## In2AlPAs2 (Cm, no. 8)
r²SCAN results
lattice constant a: 7.215 Å
lattice constant b: 4.170 Å
lattice constant c: 10.22 Å
density: 4.723 g/cm³
mean distance to the nearest neighbour: 2.511 Å
mean distance from Al to its 4 nearest neighbours: 2.500 Å

## Nb2GaC (R3m)
r²SCAN results
lattice constant a: 3.114 Å
lattice constant c: 20.58 Å
density: 7.712 g/cm³
mean distance to the nearest neighbour: 2.343 Å
shortest distance from Ga to another atom: 2.817 Å
measured: Nb2GaC (P63/mmc): density = 7.73 g/cm³ (theoretical density from lattice parameters)